First-principles data

aluminum (Al) (#225), bound vacancy–phosphorus pair, P at a site neighboring 12 Al
functional: DFT-r2SCAN
P vibrational energy ħω (lowest of three modes, frozen host lattice): 9 meV
second-lowest of the three local vibrational mode energies of P (host atoms fixed): 9 meV
energy of the highest of the three local vibrational modes of P in a frozen host lattice: 9 meV